DFT results

reaction H2* → 2 H* on Mo(110) precovered with 1.7 PhMe per nm², lateral cell area: 1.75 nm² by harmonic transition-state theory on RPBE//rev-vdW-DF2 (remark: the search may have missed a lower arrangement of the layer) => log10 k_f(200 °C) in s⁻¹ 13.0, log10 k_f(300 °C) in s⁻¹ 13.0, log10 k_f(400 °C) in s⁻¹ 13.0, log₁₀(k_−1/s⁻¹), reverse step, per site with θ = 1 for each reacting adsorbate, T = 300 °C 3.3, log10 γ (reaction probability per gas-phase collision with the surface, no blocking by the layer, 300 °C) -0.6
Ir(CH2CHCH2)(CO)3(ads) → Ir(CH2CCH2)(CO)3(ads) + H(ads) on Ir(211) at a NH precoverage of 7.7 nm⁻², lateral cell area: 1.82 nm² by harmonic transition-state theory on r²SCAN+rVV10//rev-vdW-DF2 (remark: the same calculation in rev-vdW-DF2 missed its lab check on clean surfaces' barriers; an adsorbed state may be short-lived; it may split as it lands; the barrier may be far too high, as the path may not begin at the reactant's lowest pose; may be too fast, as any rise to the separated fragments isn't counted) => log10 k_f(200 °C) in s⁻¹ 8.5, log10 k_f(300 °C) in s⁻¹ 9.3, log10 k_f(400 °C) in s⁻¹ 9.9
N2H4* → 2 NH2* on CH2CHCHCH2-precovered Ru(0001) (2.0 CH2CHCHCH2/nm²), lateral cell area: 1.02 nm² by harmonic transition-state theory on rev-vdW-DF2 (remark: this method missed its lab check on clean surfaces' barriers) => log10 k_f(200 °C) in s⁻¹ 9.5, log10 k_f(300 °C) in s⁻¹ 10.2, log10 k_f(400 °C) in s⁻¹ 10.6, log₁₀(k_−1/s⁻¹), reverse step, per site with θ = 1 for each reacting adsorbate, T = 300 °C -7.2
surface reaction OH_ad → H_ad + O_ad on Rh(211) in the presence of 7.5 preadsorbed C per nm², lateral cell area: 1.07 nm² by harmonic transition-state theory on r²SCAN+rVV10//rev-vdW-DF2 (remark: the same calculation in rev-vdW-DF2 missed its lab check on clean surfaces' barriers; the surface itself rearranges; the search may have missed a lower arrangement of the layer; may include a further rebuilding of the surface; the slab's lower magnetic state isn't used) => log10 k_f(200 °C) in s⁻¹ -0.1, log10 k_f(300 °C) in s⁻¹ 2.1, log10 k_f(400 °C) in s⁻¹ 3.7, log₁₀(k_−1/s⁻¹), reverse step, per site with θ = 1 for each reacting adsorbate, T = 300 °C 1.8